| compound | system | method | on-site IFC of K (softest axis) [eV/Å²] | on-site IFC of K (intermediate axis) [eV/Å²] | K self-force constant along the stiffest principal axis [eV/Å²] |
|---|---|---|---|---|---|
| sapphire (Al<sub>2</sub>O<sub>3</sub>) | K<sub>Al</sub> center, q = -2, with off-site relaxation of the potassium atom | HSE06 hybrid DFT | 7.4 | 22.9 | 22.9 |